DFT results

When NaMn3O6 (space group C2/m, #12) is calculated with PBEsol, the highest spin moment of any atom is 2.513 μ_B.
When TiVS2Se2 (space group P-6m2) is calculated with PBEsol+DMFT, the largest local d moment surviving at long times in the paramagnet is 0.642 μ_B, the largest instantaneous d-electron local moment is 1.858 μ_B and the quasiparticle mass enhancement is 1.606.
When Te7O6F30 (space group R-3) is calculated with HSE06+BSE, the binding energy of the lowest zero-momentum exciton is 2.131 eV, the energy of the lowest optically active exciton is 3.152 eV and the 589 nm refractive index with excitonic contributions included is 1.632.
We ran r²SCAN on Mn4CdGaC2 (space group P-6m2) and found that its net magnetization is 1.27 Bohr magnetons per atom.